Relaxed structures from a DFT study of interstitial Cu at the Cd core of the Frank partial of interstitial type in CdTe (F-43m)

They can include metastable forms and reference structures, such as a clean host or a free molecule. Learned potentials proposed many of the starting structures, and made any amorphous part.

The defect in the dipole's cell (Cd312CuTe312, charge +3), relaxed in r2SCAN:
625
Lattice="24.1519 -24.6526 0.0031 23.9229 24.6526 -0.1369 0 0 18.5481" pbc="T T T"
Cd 36.132 -8.036 -0.066
Te 36.074 -5.131 -0.075
Cd 30.833 -3.478 -0.061
Te 30.83 -0.565 -0.064
Cd 41.719 2.264 -0.086
Te 25.318 3.315 -0.069
Te 33.557 3.39 -0.101
Te 41.413 5.052 -0.113
Cd 35.799 5.251 -0.076
Te 19.877 7.138 -0.063
Te 28.072 7.094 -0.094
Cd 22.597 8.011 -0.076
Te 35.954 8.047 -0.108
Cd 38.522 9.355 -0.125
Te 22.688 10.861 -0.086
Te 30.784 10.986 -0.109
Te 14.647 11.639 -0.061
Cd 25.378 11.795 -0.097
Cd 17.425 12.177 -0.08
Cd 33.319 12.326 -0.115
Te 25.428 14.636 -0.105
Cd 28.089 15.632 -0.11
Te 28.082 18.468 -0.118
Cd 25.443 -22.233 0.004
Te 25.283 -19.411 -0.007
Cd 20.111 -18.51 0.003
Cd 27.926 -18.441 -0.013
Te 20.025 -15.708 0
Te 27.93 -15.623 -0.016
Cd 30.621 -14.781 -0.016
Cd 22.663 -14.655 -0.013
Te 14.692 -12.478 0.024
Te 30.632 -11.96 -0.026
Te 22.649 -11.826 -0.014
Cd 33.401 -11.39 -0.032
Cd 17.269 -11.227 0.002
Cd 25.317 -10.854 -0.024
Te 9.522 -9.489 0.02
Te 33.357 -8.525 -0.043
Te 17.366 -8.39 0.002
Cd 12.059 -8.145 0.041
Te 25.347 -8.012 -0.031
Cd 19.945 -7.153 -0.017
Cd 28.044 -7.124 -0.039
Cd 6.769 -5.097 0.031
Te 19.97 -4.296 -0.019
Te 28.102 -4.264 -0.049
Cd 22.639 -3.304 -0.033
Te 6.71 -2.28 0.017
Cd 4.05 -1.393 0.01
Te 22.623 -0.447 -0.044
Cd 17.057 0.316 -0.028
Cd 25.33 0.466 -0.049
Te 17.025 3.328 0.019
Cd 19.747 4.255 -0.04
Te 11.866 8.555 0.027
Cd 14.703 8.762 -0.035
Te 12.229 -5.323 0.065
Cd 11.829 5.795 0.302
Cd 37.816 2.024 1.005
Cd 40.555 -1.393 1.994
Te 8.071 1.56 2.019
Te 43.139 -2.367 2.149
Cd 13.669 -1.017 2.101
Te 40.261 -5.835 2.19
Cd 43.02 -5.187 2.189
Te 16.011 -4.669 2.248
Cd 34.922 -3.852 2.205
Cd 8.057 -1.236 2.244
Te 35.081 -0.85 2.234
Te 40.296 1.372 2.173
Cd 5.372 2.393 2.195
Cd 45.508 2.39 2.205
Te 29.428 3.313 2.235
Te 12.868 4.107 2.239
Cd 32.085 4.328 2.22
Te 37.376 4.51 2.151
Cd 39.947 5.806 2.16
Te 23.978 7.081 2.241
Te 32.121 7.204 2.216
Cd 26.676 8.025 2.222
Te 26.743 10.869 2.218
Te 18.654 11.078 2.242
Te 34.698 11.551 2.227
Cd 21.386 11.855 2.234
Cd 29.406 11.897 2.208
Te 21.423 14.696 2.22
Te 29.468 14.747 2.203
Cd 24.116 15.598 2.214
Cd 16.111 15.987 2.22
Cd 32.051 15.968 2.198
Te 24.11 18.433 2.203
Cd 26.768 19.413 2.201
Cd 24.124 23.219 2.193
Te 24.202 -23.263 2.312
Te 21.387 -19.452 2.331
Cd 24.022 -18.422 2.317
Te 16.019 -16.049 2.321
Te 31.931 -15.752 2.291
Te 23.973 -15.599 2.311
Cd 18.631 -14.885 2.317
Cd 26.634 -14.634 2.298
Te 34.699 -12.358 2.314
Te 18.664 -12.061 2.315
Te 26.647 -11.803 2.296
Cd 21.28 -10.92 2.302
Cd 29.347 -10.938 2.288
Te 37.45 -9.065 2.251
Te 21.32 -8.076 2.297
Te 29.381 -8.094 2.279
Cd 15.952 -7.523 2.293
Cd 32.129 -7.383 2.266
Cd 23.987 -7.083 2.289
Te 8.23 -5.857 2.32
Te 32.162 -4.492 2.258
Te 24.035 -4.231 2.278
Cd 18.565 -3.39 2.302
Cd 26.73 -3.32 2.272
Te 2.833 -2.404 2.343
Te 18.512 -0.506 2.295
Te 26.761 -0.463 2.261
Cd 21.208 0.477 2.272
Cd 29.457 0.464 2.271
Te 21.173 3.337 2.276
Cd 23.902 4.232 2.254
Cd 15.654 4.586 2.262
Te 5.049 5.206 2.286
Cd 7.699 6.091 2.288
Te 15.851 7.507 2.271
Cd 18.602 8.215 2.256
Cd 34.568 8.722 2.259
Cd 13.353 12.706 2.26
Cd 13.301 -11.726 2.359
Te 13.434 -8.896 2.379
Cd 10.802 -4.588 2.376
Cd 10.546 9.463 2.38
Te 10.873 -1.75 2.464
Te 36.15 -5.024 4.54
Cd 38.999 -4.893 4.534
Te 39.347 -2.09 4.489
Cd 36.731 -1.373 4.513
Cd 44.36 -1.409 4.502
Cd 33.535 0.45 4.502
Te 4.008 1.439 4.501
Te 44.191 1.397 4.495
Cd 8.964 2.364 4.549
Cd 41.568 2.376 4.488
Te 33.517 3.344 4.538
Cd 35.863 4.973 4.517
Te 41.34 5.135 4.515
Cd 11.787 5.461 4.45
Te 28.056 7.102 4.548
Te 36.014 7.832 4.519
Cd 30.719 8.13 4.537
Cd 38.516 9.287 4.513
Te 30.775 10.991 4.532
Cd 25.388 11.797 4.54
Cd 33.292 12.365 4.534
Te 25.441 14.64 4.528
Cd 28.104 15.64 4.522
Cd 20.134 15.685 4.537
Te 20.131 18.513 4.522
Te 28.115 18.48 4.507
Cd 22.817 19.414 4.518
Te 22.828 22.249 4.503
Cd 25.521 -22.239 4.575
Te 25.304 -19.416 4.624
Cd 20.077 -18.511 4.641
Cd 27.945 -18.438 4.609
Te 20.011 -15.706 4.639
Te 27.937 -15.617 4.609
Cd 30.623 -14.759 4.59
Cd 22.65 -14.649 4.626
Te 30.65 -11.934 4.604
Te 22.643 -11.82 4.624
Cd 33.409 -11.306 4.624
Cd 17.266 -11.224 4.626
Cd 25.314 -10.851 4.614
Te 17.35 -8.381 4.608
Te 33.394 -8.446 4.595
Te 25.352 -8.009 4.607
Cd 36.175 -7.971 4.563
Cd 19.941 -7.173 4.616
Cd 28.051 -7.12 4.599
Cd 6.805 -5.073 4.618
Te 19.982 -4.313 4.599
Te 28.113 -4.261 4.588
Cd 14.694 -3.916 4.637
Cd 30.84 -3.46 4.577
Cd 22.648 -3.306 4.593
Te 6.832 -2.243 4.586
Cd 4.151 -1.379 4.629
Te 30.889 -0.556 4.564
Te 22.638 -0.45 4.58
Cd 17.104 0.413 4.62
Cd 25.346 0.463 4.578
Te 25.316 3.313 4.574
Te 16.98 3.369 4.58
Cd 19.731 4.258 4.586
Cd 28.012 4.258 4.557
Te 8.978 5.169 4.611
Te 19.879 7.141 4.577
Cd 22.603 8.011 4.563
Te 11.85 8.31 4.629
Cd 14.655 8.725 4.575
Te 22.696 10.863 4.551
Te 14.613 11.598 4.58
Cd 17.394 12.146 4.561
Te 17.384 14.988 4.55
Te 14.711 -12.536 4.655
Te 9.508 -9.46 4.668
Cd 12.034 -8.094 4.693
Te 14.584 -1.061 4.689
Te 12.14 -5.265 4.764
Te 11.708 1.769 4.948
Cd 11.542 -1.09 5.091
Te 35.088 -0.881 6.772
Te 7.673 1.4 6.816
Te 40.302 1.356 6.801
Cd 45.544 2.378 6.774
Cd 34.584 8.694 6.8
Te 34.705 11.526 6.827
Te 29.46 14.745 6.845
Cd 24.118 15.598 6.843
Cd 32.033 15.983 6.849
Te 24.124 18.435 6.827
Cd 26.785 19.418 6.82
Cd 24.142 23.238 6.798
Te 24.256 -23.242 6.902
Te 21.381 -19.463 6.948
Te 29.209 -19.398 6.937
Cd 24.013 -18.428 6.934
Te 31.917 -15.707 6.92
Te 23.976 -15.605 6.937
Cd 26.641 -14.645 6.93
Te 34.704 -12.397 6.916
Te 26.647 -11.812 6.928
Cd 21.275 -10.918 6.943
Cd 29.346 -10.947 6.923
Te 37.442 -9.056 6.885
Te 21.317 -8.072 6.936
Te 29.382 -8.101 6.915
Cd 32.125 -7.371 6.917
Cd 23.985 -7.077 6.923
Te 40.254 -5.832 6.882
Cd 43.014 -5.19 6.858
Te 16.095 -4.74 6.935
Te 32.167 -4.484 6.895
Te 24.032 -4.225 6.916
Cd 34.94 -3.883 6.884
Cd 18.609 -3.376 6.915
Cd 26.729 -3.316 6.904
Te 2.854 -2.394 6.926
Te 43.136 -2.371 6.853
Te 18.552 -0.499 6.914
Te 26.768 -0.459 6.897
Cd 21.234 0.482 6.895
Cd 29.469 0.469 6.863
Cd 5.072 2.446 6.899
Te 21.167 3.343 6.904
Te 29.428 3.316 6.88
Cd 23.896 4.235 6.893
Cd 32.084 4.327 6.856
Te 37.349 4.549 6.907
Cd 39.944 5.807 6.868
Cd 7.72 6.152 6.918
Te 23.981 7.082 6.882
Te 32.123 7.201 6.857
Te 15.828 7.494 6.908
Cd 26.679 8.024 6.876
Cd 18.597 8.214 6.894
Cd 10.55 9.403 6.916
Te 26.742 10.868 6.861
Te 18.648 11.074 6.884
Cd 21.382 11.853 6.866
Cd 29.403 11.896 6.854
Cd 13.347 12.716 6.895
Te 21.424 14.695 6.855
Cd 16.105 15.988 6.877
Te 16.013 -16.046 6.984
Cd 18.621 -14.872 6.953
Te 18.654 -12.047 6.951
Cd 13.306 -11.753 6.965
Te 13.448 -8.925 6.982
Cd 15.981 -7.588 6.952
Te 8.169 -5.844 6.971
Cd 8.077 -1.411 6.971
Cd 40.548 -1.413 6.988
Cd 15.913 4.539 6.971
Cd 10.696 -4.51 7.098
Te 12.986 4.724 7.106
Te 10.753 -1.742 7.612
Te 12.018 2.143 7.654
Cd 37.788 1.992 7.852
Te 14.538 -0.9 8.824
Cd 9.221 2.526 8.817
Te 44.312 1.382 9.114
Cd 41.67 2.246 9.101
Te 22.897 22.242 9.135
Te 30.635 -11.954 9.244
Cd 33.403 -11.381 9.239
Cd 25.317 -10.853 9.245
Te 33.361 -8.514 9.222
Te 25.352 -8.011 9.239
Cd 36.134 -8.019 9.209
Cd 28.05 -7.119 9.231
Te 36.073 -5.108 9.199
Cd 38.896 -4.922 9.188
Te 28.114 -4.259 9.22
Cd 14.671 -3.741 9.164
Cd 30.847 -3.473 9.222
Cd 22.64 -3.303 9.234
Te 38.97 -2.091 9.19
Cd 44.435 -1.425 9.169
Te 30.843 -0.555 9.208
Te 22.625 -0.446 9.222
Cd 36.784 -0.293 9.163
Cd 17.057 0.316 9.242
Cd 25.333 0.467 9.208
Te 3.918 1.427 9.243
Te 25.321 3.316 9.211
Te 33.546 3.41 9.196
Cd 28.027 4.248 9.221
Cd 19.748 4.256 9.233
Te 41.383 5.038 9.152
Cd 35.807 5.237 9.191
Te 9.059 5.266 9.227
Te 19.877 7.139 9.211
Te 28.072 7.095 9.193
Cd 22.598 8.011 9.198
Te 35.967 8.032 9.174
Cd 30.74 8.125 9.192
Cd 14.705 8.765 9.237
Cd 38.531 9.352 9.169
Te 22.689 10.862 9.186
Te 30.784 10.986 9.17
Te 14.648 11.642 9.21
Cd 25.379 11.795 9.177
Cd 17.425 12.183 9.208
Cd 33.319 12.326 9.158
Te 25.428 14.636 9.165
Te 17.398 15.023 9.206
Cd 28.089 15.632 9.16
Cd 20.153 15.692 9.178
Te 20.156 18.518 9.172
Te 28.081 18.468 9.151
Cd 22.847 19.41 9.151
Cd 25.441 -22.232 9.261
Te 25.284 -19.41 9.255
Cd 20.084 -18.52 9.267
Cd 27.926 -18.438 9.254
Te 20.016 -15.715 9.262
Te 27.931 -15.619 9.254
Cd 30.622 -14.775 9.256
Cd 22.655 -14.659 9.254
Te 14.694 -12.482 9.306
Te 22.648 -11.828 9.253
Cd 17.271 -11.229 9.28
Te 9.522 -9.49 9.286
Te 17.367 -8.392 9.276
Cd 12.059 -8.146 9.304
Cd 19.946 -7.154 9.254
Te 12.23 -5.324 9.332
Cd 6.768 -5.096 9.301
Te 19.971 -4.296 9.251
Te 6.707 -2.279 9.287
Cd 4.048 -1.391 9.277
Te 17.026 3.328 9.293
Te 11.867 8.559 9.298
Cd 11.829 5.799 9.575
Cd 33.348 0.595 9.673
Cd 37.748 1.933 10.733
Te 8.069 1.56 11.29
Cd 13.672 -1.015 11.373
Te 37.443 -9.062 11.526
Cd 32.125 -7.399 11.539
Te 40.23 -5.773 11.53
Cd 43.008 -5.174 11.486
Te 16.009 -4.664 11.519
Te 32.157 -4.507 11.533
Te 24.027 -4.235 11.547
Cd 34.919 -3.855 11.5
Cd 26.723 -3.329 11.536
Te 43.081 -2.355 11.462
Cd 40.468 -1.422 11.49
Cd 8.06 -1.236 11.512
Te 35.04 -0.822 11.527
Te 26.729 -0.471 11.531
Cd 29.42 0.439 11.526
Cd 21.207 0.476 11.539
Te 40.384 1.376 11.472
Cd 5.369 2.393 11.462
Cd 45.514 2.398 11.453
Te 21.173 3.336 11.549
Te 29.463 3.299 11.53
Te 12.867 4.11 11.512
Cd 23.901 4.23 11.532
Cd 32.131 4.345 11.526
Cd 15.653 4.587 11.536
Cd 39.991 5.797 11.464
Te 23.976 7.079 11.516
Te 32.14 7.213 11.52
Te 15.85 7.508 11.544
Cd 26.672 8.025 11.504
Cd 18.601 8.213 11.531
Cd 34.596 8.722 11.539
Te 26.743 10.87 11.493
Te 18.656 11.076 11.523
Te 34.697 11.56 11.498
Cd 21.388 11.853 11.509
Cd 29.404 11.903 11.483
Cd 13.354 12.71 11.53
Te 21.429 14.692 11.497
Te 29.47 14.751 11.474
Cd 24.121 15.595 11.488
Cd 16.095 16.039 11.52
Cd 32.054 15.97 11.465
Te 24.12 18.429 11.476
Cd 26.775 19.413 11.473
Cd 24.139 23.222 11.472
Te 24.206 -23.262 11.572
Te 21.393 -19.447 11.585
Cd 24.028 -18.42 11.579
Te 16.035 -16.054 11.607
Te 31.931 -15.753 11.562
Te 23.971 -15.599 11.577
Cd 18.641 -14.888 11.585
Cd 26.632 -14.636 11.568
Te 34.699 -12.36 11.582
Te 18.673 -12.062 11.587
Te 26.643 -11.806 11.566
Cd 13.291 -11.712 11.629
Cd 21.286 -10.921 11.571
Cd 29.343 -10.944 11.56
Te 13.43 -8.882 11.647
Te 21.319 -8.077 11.569
Te 29.375 -8.102 11.55
Cd 15.95 -7.517 11.562
Cd 23.985 -7.086 11.557
Te 8.232 -5.855 11.589
Cd 10.806 -4.587 11.644
Cd 18.565 -3.388 11.571
Te 2.845 -2.404 11.616
Te 18.511 -0.505 11.566
Te 37.323 4.601 11.551
Te 5.048 5.205 11.555
Cd 7.697 6.089 11.56
Te 10.875 -1.75 11.732
Cd 10.546 9.462 11.65
Cd 11.783 5.461 13.725
Cd 25.522 -22.24 13.839
Cd 36.138 -8.002 13.838
Te 36.055 -5.092 13.824
Cd 38.858 -4.826 13.827
Te 38.918 -1.961 13.789
Cd 44.38 -1.422 13.78
Te 30.774 -0.652 13.839
Te 4.01 1.44 13.771
Te 44.265 1.388 13.767
Cd 8.959 2.362 13.822
Cd 41.649 2.358 13.792
Te 33.535 3.201 13.824
Te 25.322 3.315 13.849
Cd 28.027 4.245 13.837
Te 41.403 5.12 13.787
Cu 36.709 5.534 13.83
Te 28.057 7.094 13.824
Cd 22.6 8.007 13.837
Te 36.103 7.965 13.791
Cd 30.711 8.142 13.818
Cd 14.654 8.724 13.848
Cd 38.554 9.394 13.788
Te 22.698 10.859 13.824
Te 30.773 11.002 13.807
Cd 25.389 11.796 13.814
Cd 17.388 12.152 13.834
Cd 33.29 12.376 13.803
Te 25.448 14.638 13.801
Te 17.383 14.997 13.823
Cd 28.11 15.642 13.796
Cd 20.136 15.68 13.811
Te 20.142 18.507 13.796
Te 28.123 18.481 13.779
Cd 22.829 19.407 13.792
Te 22.845 22.24 13.777
Te 25.301 -19.418 13.892
Cd 20.126 -18.495 13.91
Cd 27.943 -18.447 13.88
Te 20.022 -15.697 13.913
Te 27.928 -15.627 13.881
Cd 30.615 -14.778 13.862
Cd 22.66 -14.648 13.899
Te 14.734 -12.455 13.929
Te 30.633 -11.955 13.877
Te 22.64 -11.822 13.897
Cd 33.393 -11.346 13.898
Cd 17.3 -11.188 13.898
Cd 25.311 -10.864 13.887
Te 9.507 -9.45 13.94
Te 33.36 -8.492 13.868
Te 17.355 -8.354 13.88
Te 25.332 -8.024 13.881
Cd 19.949 -7.161 13.888
Cd 28.03 -7.153 13.872
Cd 6.814 -5.074 13.892
Te 19.98 -4.305 13.872
Te 28.066 -4.299 13.862
Cd 14.694 -3.911 13.911
Cd 30.794 -3.541 13.85
Cd 22.647 -3.305 13.865
Te 6.844 -2.244 13.859
Cd 4.165 -1.378 13.9
Te 22.625 -0.45 13.853
Cd 17.105 0.412 13.893
Cd 33.378 0.371 13.855
Cd 25.327 0.467 13.851
Cd 36.432 2.842 13.889
Te 16.977 3.368 13.854
Cd 19.728 4.254 13.86
Te 8.974 5.168 13.885
Te 19.877 7.137 13.85
Te 11.848 8.31 13.902
Te 14.61 11.597 13.852
Cd 12.034 -8.085 13.966
Te 12.139 -5.256 14.037
Te 14.583 -1.056 13.962
Cd 37.092 0.178 13.984
Te 11.703 1.765 14.216
Cd 11.538 -1.094 14.362
Te 40.235 -5.787 16.107
Cd 43.012 -5.179 16.114
Te 43.092 -2.363 16.099
Cd 40.479 -1.434 16.079
Te 34.915 -0.94 16.136
Te 7.668 1.4 16.091
Te 40.43 1.37 16.114
Cd 45.577 2.387 16.055
Te 29.461 3.294 16.141
Cd 32.133 4.325 16.123
Te 37.368 4.708 16.125
Cd 40.046 5.844 16.127
Te 32.143 7.198 16.107
Cd 26.674 8.025 16.144
Cd 34.601 8.704 16.055
Te 26.742 10.869 16.135
Te 18.649 11.068 16.149
Te 34.7 11.545 16.099
Cd 21.384 11.847 16.139
Cd 29.401 11.904 16.129
Te 21.431 14.688 16.124
Te 29.462 14.751 16.122
Cd 24.124 15.593 16.116
Cd 16.09 16.026 16.129
Cd 32.038 15.984 16.127
Te 24.137 18.428 16.098
Cd 26.796 19.417 16.094
Cd 24.166 23.239 16.063
Te 24.284 -23.242 16.18
Te 21.399 -19.458 16.228
Te 29.203 -19.401 16.213
Cd 24.03 -18.428 16.212
Te 31.914 -15.713 16.195
Te 23.977 -15.606 16.215
Cd 18.646 -14.858 16.235
Cd 26.641 -14.653 16.207
Te 34.702 -12.406 16.194
Te 18.665 -12.035 16.227
Te 26.637 -11.822 16.205
Cd 13.295 -11.735 16.24
Cd 29.336 -10.969 16.199
Cd 21.285 -10.913 16.221
Te 37.436 -9.066 16.156
Te 21.314 -8.069 16.212
Te 29.358 -8.126 16.192
Cd 15.98 -7.581 16.229
Cd 32.102 -7.423 16.193
Cd 23.982 -7.08 16.201
Te 8.171 -5.843 16.249
Te 16.094 -4.734 16.211
Te 32.118 -4.54 16.173
Te 24.018 -4.23 16.192
Cd 34.885 -3.946 16.167
Cd 18.61 -3.374 16.192
Cd 26.715 -3.326 16.184
Te 2.874 -2.397 16.198
Cd 8.079 -1.41 16.249
Te 18.55 -0.498 16.19
Te 26.728 -0.47 16.173
Cd 29.425 0.435 16.157
Cd 21.233 0.481 16.175
Cd 5.064 2.442 16.176
Te 21.165 3.341 16.178
Cd 23.893 4.233 16.163
Cd 15.909 4.537 16.245
Cd 7.715 6.146 16.194
Te 23.978 7.08 16.156
Te 15.825 7.492 16.182
Cd 18.595 8.208 16.166
Cd 10.548 9.395 16.193
Cd 13.348 12.71 16.171
Te 16.04 -16.015 16.252
Te 13.443 -8.907 16.26
Cd 10.699 -4.509 16.376
Te 12.983 4.72 16.379
Cd 37.742 1.947 16.624
Te 10.757 -1.739 16.888
Te 12.013 2.139 16.922
Te 14.539 -0.9 18.102
Cd 33.378 0.536 18.12
Cd 9.218 2.524 18.091
Cd 36.791 -0.256 18.307
Cd 38.895 -4.922 18.439
Cd 14.671 -3.741 18.443
Te 38.954 -2.092 18.365
Cd 44.449 -1.426 18.386
Te 44.348 1.381 18.392
Cd 28.023 4.246 18.447
Cd 30.741 8.125 18.428
Te 17.401 15.016 18.44
Cd 20.155 15.689 18.442
Te 20.162 18.514 18.419
Cd 22.852 19.407 18.415
Te 22.908 22.238 18.388
Te 3.92 1.426 18.526
Te 9.058 5.264 18.503
